r²SCAN+rVV10 predicts that the reaction S-S + H2O → S-OH + H-S of one molecule with one S-S bond in GeS2 in non-crystalline form (at one 2.02 Å bond picked as typical, with the attacked S bonded to 1 S and 1 Ge, and the leaving S to 1 S and 1 Ge at an angle of 105° to the bond, in the product) (remark: a learned potential made the glass) has a distance from the attacked S to the leaving S of 2.98 Å, a distance from the attacked S to the molecule's O of 1.67 Å, a distance from the molecule's O to the transferred H of 4.82 Å and a distance from the leaving S to the transferred H of 1.36 Å.